Computed values

Compound; Space group; System; Theory; Remark; 300 K lattice thermal conductivity at a defect density of 1E17 cm-3 [W m⁻¹ K⁻¹]; kL (300 K, defect conc. 1e18 cm⁻³) [W m⁻¹ K⁻¹]; κph (T = 300 K, n_def = 1 × 10¹⁹ cm⁻³) [W m⁻¹ K⁻¹]; 300 K lattice thermal conductivity at a defect density of 1E20 cm-3 [W m⁻¹ K⁻¹]
4H-SiC; P63mc; Y on Si's site, 4H polytype, quasi-cubic (k) Si site, neutral, 1 unpaired electron, averaged over directions; HSE06 (partly with r²SCAN force constants) + T-matrix and Boltzmann transport; "the same calculation in r2SCAN missed its lab check; leaves out scattering by the defect's spin or reorientation; rough, as its electronic state depends on the k-points"; 466; 431; 314; 144